Simulation summary

Sn3SeS2 (space group Pnma), temperature: 300 / r2SCAN+rVV10 / lattice contribution to the thermal conductivity at room temperature, maximized over direction (Boltzmann equation, r2SCAN functional): 3.10 W m-1 K-1 / κL (avg., isotopically pure, 300 K, r2SCAN-BTE): 1.74 W m-1 K-1 / Γ_4ph/Γ_total of heat-carrying phonons at room temperature (r2SCAN, BTE): 10.7 % / Λ50 at room temperature (phonon BTE, r2SCAN): 16.4 nm / lattice thermal conductivity κa at room temperature from r2SCAN BTE calculations: 0.91 W m-1 K-1 / lattice contribution to the thermal conductivity along b at room temperature (Boltzmann transport, r2SCAN meta-GGA): 3.10 W m-1 K-1